At the vdW-DF2 level, a neutral In vacancy (site 4 of 7) in In7As5Sb2 (Cm) (42-atom cell, from the pure elements) (remark: doubtful: it includes the strain energy of another functional's geometry) shows a defect formation energy of -0.12 eV.

At the WC level, L12 Fe3Pt (Pm-3m) shows a density of states within about 0.4 eV of the Fermi level of 1.287 states/eV per atom, a spin polarisation near the Fermi level of -21.68 % and a largest spin moment on one atom of 2.587 μB. Measurements on it find an ordered moment of 2.7 μB (ordered fcc, for Fe).

According to DFT (PBEsol), a (11-20)-oriented film of Ni2Pt7 (parent-cubic {211} orientation, with a thickness of about 7 Å) has a net moment of 0.33 μB per atom.

At the DFT (PBEsol) level, a neutral phosphorus-on-arsenic antisite (P_As) (next to 4 In) in orthorhombic AlIn7P4As4 (#35) (32-atom cell, μi = μi(pure element)) shows a defect formation energy of -0.05 eV.

According to SOGGA, the (10-10) surface of SrAgCu2Sb2 (P-3m1) (15.2 Å film) has a calculated band gap of 0.00 eV.

At the SOGGA level, ZnTi2N MAX phase shows a density of states within about 0.4 eV of the Fermi level of 0.536 states/eV per atom.

At the HSE06 hybrid DFT level, the orthorhombic Bi2SSe2 (010) surface (#62) (4.1 Å thick film) shows a calculated smallest direct gap of 2.312 eV.

According to r²SCAN+D3(BJ)-ATM, the monoclinic ZnLiNaSe2 (001) surface (#12) (7.9 Å thick film) has a surface energy of 0.42 J/m².

At the PET-OMAD-S (machine-learned potential) level, the rhombohedral InZn2Ba4 (10-11) surface (#166) (9.8 Å thick film) shows a surface energy of 0.17 J/m².

According to WC, the Ni3Sn-type AlLa3 (0001) surface (5.4 Å thick film) (remark: doubtful: it includes the strain energy of another functional's geometry) has a surface energy of 0.96 J/m².

According to OFR2, ZrRhAs (Pnma) (remark: doubtful) has a density of states within about 0.4 eV of the Fermi level of 0.295 states/eV per atom.

According to DFT (PBEsol), I substituting for Se (next to 3 Mn and 1 Ti) in Mn2TiSe4 (P1) (1 in 20) has a substitution energy of 1.02 eV.